Relaxed structures from a DFT study of the etch step (*N)2(*NH)SiBr + H2O(g) → (*N)2(*NH)Si(OH) + HBr(g) (H2O replacing Br) on β-Si3N4(0001) with 6.0 NH2 and 6.0 NH per nm²

They can include metastable forms, forms that only their symmetry keeps from distorting, and reference structures, such as a clean host or a free molecule. Many lattices were held, and may come from another functional. Learned potentials proposed many of the starting structures, and made any amorphous part.

A slab (44 H, 68 N, 1 O and 45 Si atoms), relaxed in r2SCAN+rVV10 with the first 60 atoms held:
158
Lattice="13.1581 0 0 -6.5791 11.3953 0 0 0 25" pbc="T T F"
H 10.907 0.976 6
H 6.859 1.361 6
H 1.971 1.461 6
H 4.328 4.775 6
H 0.28 5.159 6
H 8.55 5.26 6
H -2.251 8.573 6
H 6.859 8.958 6
H 1.971 9.058 6
H 4.546 1.866 6.36
H -0.657 2.727 6.36
H 9.269 3.005 6.359
H -2.033 5.664 6.36
H 5.922 6.525 6.36
H 2.689 6.803 6.359
H 4.546 9.463 6.36
H -0.657 10.323 6.36
H -3.89 10.602 6.359
N 8.772 0 7.197
Si 10.487 0.212 7.197
Si 7.731 1.379 7.197
Si 1.52 2.207 7.197
N -0.203 2.392 7.197
N 4.609 2.426 7.197
N 8.752 2.779 7.197
N 2.193 3.798 7.197
Si 3.908 4.011 7.197
Si 1.152 5.177 7.197
Si 8.099 6.006 7.197
N -1.97 6.225 7.197
N 6.376 6.191 7.197
N 2.173 6.577 7.197
N -4.386 7.597 7.197
Si -2.672 7.809 7.197
Si 7.731 8.975 7.197
Si 1.52 9.804 7.197
N -0.203 9.989 7.197
N 4.609 10.023 7.197
N -4.406 10.375 7.197
N 4.386 0 8.649
N 10.985 1.02 8.649
N 1.97 1.372 8.649
N 6.783 1.406 8.649
Si 5.059 1.591 8.649
Si -1.152 2.42 8.649
Si 9.251 3.586 8.649
N -2.193 3.799 8.649
N 4.406 4.818 8.649
N 0.203 5.205 8.649
N 8.549 5.171 8.649
Si -1.52 5.389 8.649
Si 5.427 6.218 8.649
Si 2.672 7.384 8.649
N 4.386 7.597 8.649
N -2.173 8.617 8.649
N 1.97 8.969 8.649
N 6.782 9.003 8.649
Si 5.059 9.188 8.649
Si -1.152 10.017 8.649
Si -3.908 11.183 8.649
N 8.773 0 10.132
Si 10.494 0.199 10.102
Si 7.74 1.39 10.101
Si 1.508 2.213 10.096
N -0.218 2.391 10.095
N 4.618 2.415 10.094
N 8.761 2.792 10.094
N 2.193 3.803 10.131
Si 3.914 4 10.101
Si 1.158 5.192 10.102
Si 8.086 6.006 10.102
N -1.961 6.212 10.093
N 6.36 6.186 10.094
N 2.18 6.592 10.094
N -4.385 7.595 10.128
Si -2.665 7.798 10.103
Si 7.738 8.983 10.101
Si 1.504 9.805 10.102
N -0.22 9.991 10.095
N 4.618 10.01 10.094
N -4.402 10.389 10.095
N 1.968 1.388 11.547
N 6.793 8.996 11.549
N 4.384 0.003 11.648
N 10.991 1.001 11.556
N 6.796 1.419 11.555
Si 5.077 1.585 11.551
Si -1.162 2.405 11.558
Si 9.248 3.602 11.556
N 4.41 4.8 11.557
N 0.214 5.218 11.556
N 8.532 5.174 11.555
Si -1.507 5.389 11.557
Si 5.418 6.207 11.556
Si 2.667 7.402 11.554
N 4.385 7.595 11.646
N -2.171 8.603 11.555
N 1.952 8.974 11.555
Si 5.077 9.181 11.553
Si -1.167 10.006 11.558
Si -3.915 11.197 11.556
N -2.19 3.797 11.651
N -0.151 2.413 12.942
N 4.565 2.456 12.934
N 8.756 2.723 12.936
N 6.421 6.215 12.939
N -2.023 6.258 12.932
N 2.175 6.525 12.937
N -0.157 10.016 12.936
N 4.564 10.047 12.933
N -4.447 10.338 12.92
Si 10.479 0.222 13.018
Si 7.727 1.362 13.016
Si 1.538 2.216 12.992
Si 3.897 4.029 13.019
Si 1.141 5.168 13.018
Si 8.118 6.011 13.017
Si -2.687 7.837 13.025
Si 7.717 8.965 13.019
Si 1.536 9.806 13.018
N 8.773 -0.001 13.183
N 2.191 3.802 13.187
N 8.767 7.601 13.18
H 4.224 1.811 13.641
H 9.516 2.674 13.616
H -0.489 3.099 13.62
H -2.446 5.626 13.615
H 2.933 6.483 13.618
H 6.09 6.908 13.614
H 4.163 9.413 13.625
H -0.512 10.67 13.633
H -3.884 10.527 13.742
O 2.041 1.356 14.325
N 10.922 1.125 14.424
N 6.73 1.307 14.43
N 4.341 4.923 14.427
N 0.136 5.099 14.421
N 8.682 5.176 14.422
N -2.23 8.708 14.44
N 6.716 8.882 14.427
N 2.094 8.973 14.426
H -0.547 5.836 14.534
H 11.908 1.303 14.561
H 6.113 2.094 14.585
H 8.377 4.22 14.551
H 5.316 5.154 14.558
H 1.779 8.022 14.559
H -1.246 8.883 14.591
H 6.087 9.66 14.572
H 2.156 1.945 15.076
H 10.485 0.803 15.278
H 7.234 1.07 15.275
H 3.893 4.645 15.289
H 0.628 4.914 15.286
H 8.618 5.707 15.28
H -2.69 8.408 15.289
H 7.235 8.677 15.272
H 2.036 9.508 15.282

A slab (1 Br, 45 H, 68 N, 1 O and 45 Si atoms), relaxed in r2SCAN+rVV10 with the first 60 atoms held:
160
Lattice="13.1581 0 0 -6.5791 11.3953 0 0 0 25" pbc="T T F"
H 10.907 0.976 6
H 6.859 1.361 6
H 1.971 1.461 6
H 4.328 4.775 6
H 0.28 5.159 6
H 8.55 5.26 6
H -2.251 8.573 6
H 6.859 8.958 6
H 1.971 9.058 6
H 4.546 1.866 6.36
H -0.657 2.727 6.36
H 9.269 3.005 6.359
H -2.033 5.664 6.36
H 5.922 6.525 6.36
H 2.689 6.803 6.359
H 4.546 9.463 6.36
H -0.657 10.323 6.36
H -3.89 10.602 6.359
N 8.772 0 7.197
Si 10.487 0.212 7.197
Si 7.731 1.379 7.197
Si 1.52 2.207 7.197
N -0.203 2.392 7.197
N 4.609 2.426 7.197
N 8.752 2.779 7.197
N 2.193 3.798 7.197
Si 3.908 4.011 7.197
Si 1.152 5.177 7.197
Si 8.099 6.006 7.197
N -1.97 6.225 7.197
N 6.376 6.191 7.197
N 2.173 6.577 7.197
N -4.386 7.597 7.197
Si -2.672 7.809 7.197
Si 7.731 8.975 7.197
Si 1.52 9.804 7.197
N -0.203 9.989 7.197
N 4.609 10.023 7.197
N -4.406 10.375 7.197
N 4.386 0 8.649
N 10.985 1.02 8.649
N 1.97 1.372 8.649
N 6.783 1.406 8.649
Si 5.059 1.591 8.649
Si -1.152 2.42 8.649
Si 9.251 3.586 8.649
N -2.193 3.799 8.649
N 4.406 4.818 8.649
N 0.203 5.205 8.649
N 8.549 5.171 8.649
Si -1.52 5.389 8.649
Si 5.427 6.218 8.649
Si 2.672 7.384 8.649
N 4.386 7.597 8.649
N -2.173 8.617 8.649
N 1.97 8.969 8.649
N 6.782 9.003 8.649
Si 5.059 9.188 8.649
Si -1.152 10.017 8.649
Si -3.908 11.183 8.649
N 8.773 0 10.129
Si 10.493 0.198 10.102
Si 7.739 1.389 10.101
Si 1.507 2.212 10.095
N -0.218 2.389 10.098
N 4.614 2.413 10.095
N 8.76 2.792 10.094
N 2.191 3.799 10.13
Si 3.913 4.001 10.102
Si 1.157 5.193 10.103
Si 8.085 6.007 10.102
N -1.964 6.211 10.092
N 6.36 6.188 10.093
N 2.18 6.592 10.094
N -4.386 7.598 10.129
Si -2.665 7.797 10.102
Si 7.737 8.985 10.102
Si 1.505 9.805 10.102
N -0.22 9.99 10.094
N 4.617 10.01 10.093
N -4.403 10.393 10.093
N 4.387 0.001 11.647
N 10.989 1.001 11.558
N 1.96 1.378 11.563
N 6.796 1.417 11.554
Si 5.077 1.586 11.552
Si -1.173 2.407 11.554
Si 9.243 3.604 11.555
N -2.194 3.799 11.646
N 4.408 4.802 11.553
N 0.213 5.222 11.556
N 8.531 5.175 11.554
Si -1.507 5.389 11.556
Si 5.416 6.206 11.555
Si 2.669 7.403 11.555
N 4.386 7.597 11.642
N -2.168 8.599 11.554
N 1.951 8.974 11.556
N 6.792 9.009 11.551
Si 5.075 9.183 11.555
Si -1.164 10.003 11.557
Si -3.908 11.186 11.556
N -0.165 2.427 12.944
N 4.566 2.465 12.927
N 8.753 2.725 12.935
N 6.421 6.214 12.934
N -2.023 6.255 12.933
N 2.175 6.53 12.937
N -0.157 10.015 12.937
N 4.562 10.049 12.933
N -4.41 10.31 12.917
Si 10.476 0.223 13.023
Si 7.725 1.363 13.017
Si 1.517 2.263 12.965
Si 3.908 4.04 13.028
Si 1.132 5.183 13.027
Si 8.115 6.007 13.02
Si -2.688 7.829 13.021
Si 7.717 8.958 13.018
Si 1.537 9.803 13.022
N 8.77 -0.001 13.183
N 2.195 3.814 13.16
N 8.768 7.596 13.182
H 9.511 2.68 13.618
H -0.496 3.109 13.631
H -2.436 5.622 13.62
H 2.931 6.484 13.623
H 6.074 6.881 13.625
H 4.167 9.415 13.629
H -0.513 10.671 13.632
H 4.351 1.847 13.703
H -3.717 10.338 13.661
N 10.916 1.127 14.427
N 6.73 1.313 14.434
N 4.33 4.921 14.433
N 0.143 5.093 14.429
N 8.676 5.174 14.426
N -2.243 8.722 14.43
N 6.718 8.889 14.426
N 2.096 8.973 14.427
H -0.547 5.824 14.545
H 11.897 1.308 14.589
H 6.163 2.128 14.632
H 8.37 4.221 14.563
H 5.298 5.143 14.605
H 1.789 8.022 14.574
H -1.261 8.904 14.587
H 6.096 9.673 14.577
Br 2.008 1.249 14.99
H 10.46 0.824 15.278
H 7.226 1.018 15.265
H 3.8 4.738 15.278
H 0.656 4.921 15.288
H 8.618 5.71 15.282
H -2.706 8.431 15.28
H 7.235 8.678 15.271
H 2.067 9.51 15.284
H 2.14 3.338 16.111
O 2.22 4.195 16.569
H 2.194 3.972 17.504

A slab (1 Br, 45 H, 68 N, 1 O and 45 Si atoms), relaxed in r2SCAN+rVV10 with the first 60 atoms held:
160
Lattice="13.1581 0 0 -6.5791 11.3953 0 0 0 25" pbc="T T F"
H 10.907 0.976 6
H 6.859 1.361 6
H 1.971 1.461 6
H 4.328 4.775 6
H 0.28 5.159 6
H 8.55 5.26 6
H -2.251 8.573 6
H 6.859 8.958 6
H 1.971 9.058 6
H 4.546 1.866 6.36
H -0.657 2.727 6.36
H 9.269 3.005 6.359
H -2.033 5.664 6.36
H 5.922 6.525 6.36
H 2.689 6.803 6.359
H 4.546 9.463 6.36
H -0.657 10.323 6.36
H -3.89 10.602 6.359
N 8.772 0 7.197
Si 10.487 0.212 7.197
Si 7.731 1.379 7.197
Si 1.52 2.207 7.197
N -0.203 2.392 7.197
N 4.609 2.426 7.197
N 8.752 2.779 7.197
N 2.193 3.798 7.197
Si 3.908 4.011 7.197
Si 1.152 5.177 7.197
Si 8.099 6.006 7.197
N -1.97 6.225 7.197
N 6.376 6.191 7.197
N 2.173 6.577 7.197
N -4.386 7.597 7.197
Si -2.672 7.809 7.197
Si 7.731 8.975 7.197
Si 1.52 9.804 7.197
N -0.203 9.989 7.197
N 4.609 10.023 7.197
N -4.406 10.375 7.197
N 4.386 0 8.649
N 10.985 1.02 8.649
N 1.97 1.372 8.649
N 6.783 1.406 8.649
Si 5.059 1.591 8.649
Si -1.152 2.42 8.649
Si 9.251 3.586 8.649
N -2.193 3.799 8.649
N 4.406 4.818 8.649
N 0.203 5.205 8.649
N 8.549 5.171 8.649
Si -1.52 5.389 8.649
Si 5.427 6.218 8.649
Si 2.672 7.384 8.649
N 4.386 7.597 8.649
N -2.173 8.617 8.649
N 1.97 8.969 8.649
N 6.782 9.003 8.649
Si 5.059 9.188 8.649
Si -1.152 10.017 8.649
Si -3.908 11.183 8.649
N 8.771 0.001 10.121
Si 10.49 0.197 10.1
Si 7.737 1.391 10.108
Si 1.506 2.214 10.083
N -0.216 2.389 10.094
N 4.614 2.411 10.101
N 8.757 2.794 10.091
N 2.193 3.8 10.135
Si 3.918 4 10.104
Si 1.161 5.196 10.101
Si 8.084 6.01 10.1
N -1.961 6.214 10.088
N 6.357 6.188 10.095
N 2.184 6.594 10.097
N -4.388 7.599 10.117
Si -2.668 7.799 10.105
Si 7.736 8.985 10.102
Si 1.506 9.807 10.102
N -0.22 9.987 10.098
N 4.618 10.009 10.094
N -4.402 10.392 10.097
N 1.962 1.379 11.547
Si -1.182 2.404 11.543
Si 9.243 3.613 11.546
N 8.535 5.186 11.55
Si -1.506 5.383 11.542
N 10.99 0.998 11.552
N 6.801 1.42 11.566
Si 5.085 1.579 11.558
N -2.192 3.798 11.626
N 4.402 4.804 11.561
N 0.219 5.22 11.556
Si 5.418 6.209 11.56
Si 2.671 7.413 11.556
N 4.39 7.602 11.649
N -2.18 8.595 11.563
N 1.952 8.981 11.557
N 6.799 9.022 11.557
Si 5.08 9.191 11.56
Si -1.169 9.992 11.557
Si -3.901 11.186 11.555
N -2.19 11.39 11.64
Si 1.511 2.28 12.912
N -0.167 2.437 12.931
N 4.527 2.441 12.927
N 8.755 2.749 12.922
N -2.012 6.232 12.921
N 6.423 6.213 12.941
N 2.177 6.538 12.941
N -0.16 10.008 12.934
N 4.569 10.06 12.939
N -4.421 10.351 12.946
Si 10.467 0.231 13.022
Si 7.74 1.387 13.044
Si 3.908 4.026 13.028
Si 1.134 5.195 13.023
Si 8.123 6.017 13.021
Si -2.675 7.799 13.044
Si 7.725 8.971 13.026
Si 1.534 9.815 13.023
N 8.765 0.003 13.152
N 2.189 3.816 13.188
N -4.387 7.611 13.152
H 9.483 2.747 13.635
H -0.508 3.128 13.602
H -2.425 5.605 13.612
H 2.928 6.503 13.631
H 6.093 6.9 13.621
H 4.175 9.429 13.637
H -0.632 10.42 13.733
H -3.786 10.469 13.732
H 4.543 1.878 13.775
N 10.887 1.138 14.424
O 1.802 1.419 14.426
N 4.351 4.901 14.44
N 0.146 5.103 14.438
N 8.699 5.207 14.425
N 6.732 8.887 14.433
N 2.084 8.997 14.438
N 6.94 1.551 14.545
H 5.326 5.149 14.549
N -2.131 8.412 14.541
H 11.859 1.28 14.648
H 8.387 4.272 14.643
H -0.567 5.814 14.553
H 1.773 8.05 14.601
H -1.133 8.553 14.629
H 6.094 9.654 14.593
H 6.394 2.393 14.676
H 2.696 0.905 14.815
H 6.464 0.79 15.009
H -2.609 9.15 15.042
H 10.328 0.946 15.245
H 1.558 2.004 15.159
H 3.954 4.565 15.308
H 0.668 4.982 15.297
H 8.801 5.781 15.251
H 7.24 8.657 15.278
H 2.062 9.549 15.285
Br 4.025 0.205 15.841

A slab (1 Br, 45 H, 68 N, 1 O and 45 Si atoms), relaxed in r2SCAN+rVV10 with the first 60 atoms held:
160
Lattice="13.1581 0 0 -6.5791 11.3953 0 0 0 25" pbc="T T F"
H 10.907 0.976 6
H 6.859 1.361 6
H 1.971 1.461 6
H 4.328 4.775 6
H 0.28 5.159 6
H 8.55 5.26 6
H -2.251 8.573 6
H 6.859 8.958 6
H 1.971 9.058 6
H 4.546 1.866 6.36
H -0.657 2.727 6.36
H 9.269 3.005 6.359
H -2.033 5.664 6.36
H 5.922 6.525 6.36
H 2.689 6.803 6.359
H 4.546 9.463 6.36
H -0.657 10.323 6.36
H -3.89 10.602 6.359
N 8.772 0 7.197
Si 10.487 0.212 7.197
Si 7.731 1.379 7.197
Si 1.52 2.207 7.197
N -0.203 2.392 7.197
N 4.609 2.426 7.197
N 8.752 2.779 7.197
N 2.193 3.798 7.197
Si 3.908 4.011 7.197
Si 1.152 5.177 7.197
Si 8.099 6.006 7.197
N -1.97 6.225 7.197
N 6.376 6.191 7.197
N 2.173 6.577 7.197
N -4.386 7.597 7.197
Si -2.672 7.809 7.197
Si 7.731 8.975 7.197
Si 1.52 9.804 7.197
N -0.203 9.989 7.197
N 4.609 10.023 7.197
N -4.406 10.375 7.197
N 4.386 0 8.649
N 10.985 1.02 8.649
N 1.97 1.372 8.649
N 6.783 1.406 8.649
Si 5.059 1.591 8.649
Si -1.152 2.42 8.649
Si 9.251 3.586 8.649
N -2.193 3.799 8.649
N 4.406 4.818 8.649
N 0.203 5.205 8.649
N 8.549 5.171 8.649
Si -1.52 5.389 8.649
Si 5.427 6.218 8.649
Si 2.672 7.384 8.649
N 4.386 7.597 8.649
N -2.173 8.617 8.649
N 1.97 8.969 8.649
N 6.782 9.003 8.649
Si 5.059 9.188 8.649
Si -1.152 10.017 8.649
Si -3.908 11.183 8.649
Si 10.49 0.198 10.097
Si 7.738 1.383 10.101
Si 1.509 2.211 10.097
N -0.217 2.389 10.096
N 4.615 2.413 10.096
N 8.76 2.789 10.098
N 2.193 3.799 10.125
Si 3.914 4 10.1
Si 1.16 5.192 10.1
Si 8.087 6.011 10.1
N -1.963 6.212 10.093
N 6.361 6.189 10.095
N 2.183 6.591 10.095
N -4.385 7.6 10.127
Si -2.665 7.8 10.103
Si 7.736 8.987 10.102
Si 1.505 9.804 10.101
N -0.22 9.988 10.095
N 4.621 10.011 10.096
N -4.405 10.394 10.094
N 2.194 11.393 10.114
N 10.983 1.007 11.547
N 4.386 0 11.649
N 1.962 1.378 11.564
N 6.795 1.401 11.55
Si 5.081 1.583 11.553
Si -1.172 2.406 11.55
Si 9.245 3.608 11.55
N 4.408 4.805 11.552
N 0.214 5.219 11.55
N 8.543 5.187 11.554
Si -1.504 5.391 11.554
Si 5.414 6.21 11.555
Si 2.664 7.407 11.558
N -2.168 8.599 11.556
N 1.953 8.976 11.552
N 6.794 9.002 11.554
Si 5.077 9.186 11.561
Si -1.161 10.003 11.56
Si -3.909 11.187 11.558
N -2.192 3.802 11.65
N 4.385 7.6 11.652
N -0.164 2.422 12.938
N 4.58 2.464 12.931
N 8.718 2.741 12.922
N 6.417 6.205 12.941
N -2.007 6.26 12.936
N 2.16 6.537 12.94
N -0.158 10.004 12.94
N 4.578 10.058 12.947
N -4.418 10.313 12.92
Si 10.466 0.221 13.007
Si 7.716 1.36 13.023
Si 1.52 2.252 12.977
Si 3.905 4.032 13.017
Si 1.139 5.176 13.013
Si 8.112 6.012 13.015
Si -2.68 7.833 13.026
Si 7.72 8.956 13.021
Si 1.539 9.805 13.022
N 8.768 0.006 13.123
N 2.196 3.811 13.137
N -4.383 7.593 13.181
H -0.496 3.091 13.634
H -2.357 5.621 13.647
H 2.899 6.514 13.643
H 6.086 6.892 13.622
H 4.145 9.429 13.627
H -0.509 10.653 13.644
H 4.36 1.848 13.707
H -3.749 10.376 13.683
H 9.134 3.101 13.771
N 4.312 4.916 14.438
N 0.151 5.065 14.427
N -2.24 8.714 14.437
N 6.721 8.862 14.427
N 2.122 9.017 14.432
N 10.978 0.945 14.51
N 6.779 1.291 14.464
N 8.623 5.169 14.454
H 11.989 0.928 14.618
H 10.699 1.913 14.636
H 5.28 5.158 14.591
H -0.463 5.842 14.629
H 1.799 8.082 14.633
H -1.265 8.912 14.611
H 6.06 9.612 14.573
H 6.178 2.064 14.709
H 8.026 4.405 14.751
Br 2.014 1.303 15.003
H 8.748 5.804 15.234
H 7.293 0.936 15.266
H 3.866 4.585 15.284
H 0.647 4.76 15.255
H -2.738 8.479 15.284
H 7.234 8.667 15.278
H 2.15 9.609 15.259
H 9.784 0.278 15.759
O 9.023 0.016 16.339
H 9.361 0.074 17.237

A slab (1 Br, 45 H, 68 N, 1 O and 45 Si atoms), relaxed in r2SCAN+rVV10 with the first 60 atoms held:
160
Lattice="13.1581 0 0 -6.5791 11.3953 0 0 0 25" pbc="T T F"
H 10.907 0.976 6
H 6.859 1.361 6
H 1.971 1.461 6
H 4.328 4.775 6
H 0.28 5.159 6
H 8.55 5.26 6
H -2.251 8.573 6
H 6.859 8.958 6
H 1.971 9.058 6
H 4.546 1.866 6.36
H -0.657 2.727 6.36
H 9.269 3.005 6.359
H -2.033 5.664 6.36
H 5.922 6.525 6.36
H 2.689 6.803 6.359
H 4.546 9.463 6.36
H -0.657 10.323 6.36
H -3.89 10.602 6.359
N 8.772 0 7.197
Si 10.487 0.212 7.197
Si 7.731 1.379 7.197
Si 1.52 2.207 7.197
N -0.203 2.392 7.197
N 4.609 2.426 7.197
N 8.752 2.779 7.197
N 2.193 3.798 7.197
Si 3.908 4.011 7.197
Si 1.152 5.177 7.197
Si 8.099 6.006 7.197
N -1.97 6.225 7.197
N 6.376 6.191 7.197
N 2.173 6.577 7.197
N -4.386 7.597 7.197
Si -2.672 7.809 7.197
Si 7.731 8.975 7.197
Si 1.52 9.804 7.197
N -0.203 9.989 7.197
N 4.609 10.023 7.197
N -4.406 10.375 7.197
N 4.386 0 8.649
N 10.985 1.02 8.649
N 1.97 1.372 8.649
N 6.783 1.406 8.649
Si 5.059 1.591 8.649
Si -1.152 2.42 8.649
Si 9.251 3.586 8.649
N -2.193 3.799 8.649
N 4.406 4.818 8.649
N 0.203 5.205 8.649
N 8.549 5.171 8.649
Si -1.52 5.389 8.649
Si 5.427 6.218 8.649
Si 2.672 7.384 8.649
N 4.386 7.597 8.649
N -2.173 8.617 8.649
N 1.97 8.969 8.649
N 6.782 9.003 8.649
Si 5.059 9.188 8.649
Si -1.152 10.017 8.649
Si -3.908 11.183 8.649
Si 10.491 0.198 10.099
Si 7.738 1.382 10.101
Si 1.508 2.211 10.097
N -0.219 2.388 10.098
N 4.616 2.412 10.097
N 8.76 2.789 10.095
N 2.192 3.799 10.124
Si 3.914 4 10.1
Si 1.161 5.194 10.1
Si 8.086 6.012 10.098
N -1.963 6.212 10.093
N 6.361 6.188 10.093
N 2.182 6.594 10.097
N -4.385 7.599 10.122
Si -2.665 7.799 10.101
Si 7.737 8.985 10.102
Si 1.506 9.803 10.107
N -0.219 9.989 10.093
N 4.622 10.011 10.097
N -4.406 10.394 10.094
N 2.195 11.393 10.122
Si 9.242 3.608 11.547
N 8.542 5.185 11.549
N 4.383 -0.001 11.647
N 10.982 1.004 11.554
N 1.958 1.378 11.565
N 6.797 1.402 11.552
Si 5.081 1.581 11.553
Si -1.174 2.406 11.552
N 4.409 4.803 11.551
N 0.213 5.218 11.55
Si -1.506 5.391 11.554
Si 5.416 6.207 11.555
Si 2.665 7.412 11.561
N -2.172 8.6 11.552
N 1.954 8.982 11.562
N 6.797 8.995 11.553
Si 5.082 9.182 11.556
Si -1.164 10.002 11.554
Si -3.912 11.186 11.559
N -2.195 3.801 11.652
N 4.387 7.597 11.652
N -0.166 2.43 12.944
N 4.577 2.463 12.93
N 8.711 2.741 12.92
N 6.419 6.199 12.94
N -2.006 6.261 12.935
N 2.168 6.532 12.939
N -0.158 10.002 12.926
N 4.591 10.063 12.934
N -4.427 10.316 12.922
Si 10.468 0.217 13.015
Si 7.717 1.355 13.024
Si 1.521 2.252 12.979
Si 3.905 4.031 13.015
Si 1.141 5.177 13.011
Si 8.116 6.011 13.011
Si -2.68 7.834 13.023
Si 7.715 8.956 13.027
N 2.196 3.811 13.136
Si 1.533 9.8 13.051
N 8.772 0.003 13.164
N -4.382 7.593 13.174
H -0.482 3.138 13.612
H -2.371 5.625 13.642
H 2.919 6.486 13.63
H 6.092 6.893 13.615
H 4.349 1.845 13.703
H 9.243 3.012 13.737
H 4.322 9.438 13.69
H -3.768 10.391 13.692
H -0.547 10.586 13.662
N 4.312 4.917 14.435
N 0.15 5.063 14.422
N 8.643 5.169 14.443
N -2.232 8.711 14.437
N 6.739 8.828 14.439
N 11.011 0.933 14.508
N 6.765 1.31 14.456
H 11.975 1.255 14.471
N 1.942 9.021 14.505
H 5.28 5.161 14.586
H -0.471 5.836 14.62
H 1.81 8.027 14.601
H -1.251 8.85 14.638
H 6.164 2.078 14.712
H 8.094 4.359 14.705
H 6.099 9.552 14.733
H 10.438 1.673 14.894
Br 2.018 1.305 15.002
H 8.724 5.789 15.24
H 7.232 8.464 15.244
H 2.618 9.397 15.161
H 7.172 0.848 15.256
H 3.863 4.593 15.282
H 0.647 4.766 15.253
H -2.756 8.49 15.273
H 4.371 10.974 15.648
O 4.316 10.098 16.122
H 4.404 10.299 17.057

A slab (1 Br, 45 H, 68 N, 1 O and 45 Si atoms), relaxed in r2SCAN+rVV10 with the first 60 atoms held:
160
Lattice="13.1581 0 0 -6.5791 11.3953 0 0 0 25" pbc="T T F"
H 10.907 0.976 6
H 6.859 1.361 6
H 1.971 1.461 6
H 4.328 4.775 6
H 0.28 5.159 6
H 8.55 5.26 6
H -2.251 8.573 6
H 6.859 8.958 6
H 1.971 9.058 6
H 4.546 1.866 6.36
H -0.657 2.727 6.36
H 9.269 3.005 6.359
H -2.033 5.664 6.36
H 5.922 6.525 6.36
H 2.689 6.803 6.359
H 4.546 9.463 6.36
H -0.657 10.323 6.36
H -3.89 10.602 6.359
N 8.772 0 7.197
Si 10.487 0.212 7.197
Si 7.731 1.379 7.197
Si 1.52 2.207 7.197
N -0.203 2.392 7.197
N 4.609 2.426 7.197
N 8.752 2.779 7.197
N 2.193 3.798 7.197
Si 3.908 4.011 7.197
Si 1.152 5.177 7.197
Si 8.099 6.006 7.197
N -1.97 6.225 7.197
N 6.376 6.191 7.197
N 2.173 6.577 7.197
N -4.386 7.597 7.197
Si -2.672 7.809 7.197
Si 7.731 8.975 7.197
Si 1.52 9.804 7.197
N -0.203 9.989 7.197
N 4.609 10.023 7.197
N -4.406 10.375 7.197
N 4.386 0 8.649
N 10.985 1.02 8.649
N 1.97 1.372 8.649
N 6.783 1.406 8.649
Si 5.059 1.591 8.649
Si -1.152 2.42 8.649
Si 9.251 3.586 8.649
N -2.193 3.799 8.649
N 4.406 4.818 8.649
N 0.203 5.205 8.649
N 8.549 5.171 8.649
Si -1.52 5.389 8.649
Si 5.427 6.218 8.649
Si 2.672 7.384 8.649
N 4.386 7.597 8.649
N -2.173 8.617 8.649
N 1.97 8.969 8.649
N 6.782 9.003 8.649
Si 5.059 9.188 8.649
Si -1.152 10.017 8.649
Si -3.908 11.183 8.649
N 8.776 0 10.124
Si 10.494 0.199 10.102
Si 7.74 1.387 10.101
Si 1.508 2.21 10.098
N -0.217 2.39 10.095
N 4.613 2.412 10.096
N 8.764 2.789 10.096
N 2.191 3.798 10.126
Si 3.913 3.999 10.1
Si 1.159 5.191 10.099
Si 8.086 6.007 10.102
N -1.964 6.212 10.092
N 6.361 6.187 10.093
N 2.182 6.589 10.094
N -4.386 7.597 10.13
Si -2.666 7.799 10.102
Si 7.736 8.986 10.102
Si 1.505 9.805 10.102
N -0.22 9.991 10.095
N 4.62 10.01 10.095
N -4.405 10.394 10.094
Si -1.169 2.414 11.548
N 4.385 0.001 11.646
N 11.001 1 11.564
N 1.949 1.375 11.57
N 6.798 1.417 11.552
Si 5.08 1.584 11.553
Si 9.246 3.603 11.555
N -2.193 3.803 11.646
N 4.408 4.801 11.552
N 0.214 5.226 11.551
N 8.532 5.174 11.555
Si -1.506 5.395 11.554
Si 5.417 6.203 11.555
Si 2.665 7.404 11.554
N 4.384 7.589 11.64
N -2.169 8.598 11.555
N 1.948 8.971 11.552
N 6.791 9.003 11.552
Si 5.074 9.174 11.554
Si -1.164 10.003 11.559
Si -3.911 11.187 11.56
N -0.171 2.465 12.946
N 4.563 2.46 12.927
N 8.757 2.715 12.931
N 6.418 6.206 12.939
N -2.012 6.257 12.937
N 2.165 6.544 12.943
N -0.162 10.005 12.94
N 4.548 10.022 12.938
N -4.415 10.307 12.918
Si 10.472 0.201 13.012
Si 7.722 1.352 13.022
Si 1.516 2.256 12.983
Si 3.902 4.031 13.017
Si 1.142 5.186 13.013
Si 8.113 6.003 13.019
Si -2.683 7.83 13.024
Si 7.72 8.95 13.017
Si 1.532 9.799 13.022
N 2.193 3.816 13.138
N 2.191 11.387 13.136
N 8.772 7.588 13.178
H -0.447 3.232 13.569
H -2.422 5.623 13.624
H 2.909 6.512 13.641
H 6.085 6.889 13.622
H 4.095 9.385 13.598
H -0.507 10.667 13.637
H 4.348 1.843 13.703
H 9.429 2.785 13.69
H -3.742 10.361 13.679
H 11.763 1.63 14.324
N 6.743 1.287 14.435
N 4.317 4.914 14.437
N 0.144 5.065 14.416
N 8.669 5.168 14.431
N -2.246 8.718 14.434
N 6.715 8.862 14.419
N 2.11 9.02 14.445
N 10.994 0.983 14.493
H 6.038 9.605 14.526
H 6.16 2.084 14.645
H 8.281 4.25 14.609
H 5.291 5.136 14.587
H -0.515 5.81 14.597
H -1.27 8.92 14.599
H 1.786 8.087 14.657
Br 2.007 1.298 14.997
H 11.401 0.272 15.098
H 7.253 0.974 15.258
H 3.873 4.577 15.282
H 0.622 4.766 15.256
H 8.64 5.734 15.269
H -2.723 8.449 15.284
H 7.227 8.715 15.28
H 2.114 9.622 15.263
H 9.558 0.757 15.732
O 8.914 0.331 16.343
H 9.165 0.633 17.221
